formula, space group, case, method, remark, result
SrLa₂Sn₂, P4/mbm, "Pb_Sn center, 1 of 12 replaced", r2SCAN+rVV10, -, density of states within about 0.4 eV of the Fermi level 0.653 states/eV per atom
Co₂WSiGe, Cmcm, -, DFT-r2SCAN, -, density of states within about 0.4 eV of the Fermi level 0.694 states/eV per atom; shear modulus (Hill average) 59.17 GPa; Young's modulus (Hill average) 163.3 GPa; energy of mixing from Co2WSi2 and Co2WGe2 in the I4/mmm structure 8.664 meV/atom; Poisson's ratio (Hill average) 0.380; longitudinal speed of sound in a polycrystal 5.391 km/s
Ru5Si3, P63/mcm, "neutral Ru-on-Si antisite, 32-atom cell", DFT-r2SCAN, -, density of states within about 0.4 eV of the Fermi level 0.700 states/eV per atom
NbMo₃S₈, Cm, -, rev-vdW-DF2, -, density of states within about 0.4 eV of the Fermi level 0.302 states/eV per atom
Zr₃TaN₂, Cmcm, -, DFT-PBEsol, -, density of states within about 0.4 eV of the Fermi level 0.441 states/eV per atom
PtTiNb₂S₈, P3m1, -, HISS, -, density of states within about 0.4 eV of the Fermi level 0.291 states/eV per atom
Ba₂LaCu₃O₇, P4mm, -, r2SCAN+D4, -, density of states within about 0.4 eV of the Fermi level 0.335 states/eV per atom
Mg₁₀LaPd₂, P1̄, "Mg_Pd⁰ center, supercell of 26 atoms", DFT-PBEsol, doubtful: it relaxed to a cell whose proportions differ from the given one's by over 8%, density of states within about 0.4 eV of the Fermi level 0.517 states/eV per atom